| Crystal | Method | Remark | Thermochemical onset at 0 K [eV] |
|---|---|---|---|
| reaction SiHF3(g) + e⁻ → SiF3(g) + H⁻(g) | r2SCAN-D4//ωB97X-D3(BJ) | not checked against measurements | 3.36 |
| gas-phase dissociative electron attachment e⁻ + MoCp(allyl)(CO)2 → MoCp(CO)2⁻ + allyl | r2SCAN-D4//ωB97X-D3(BJ) | not checked against measurements | 1.56 |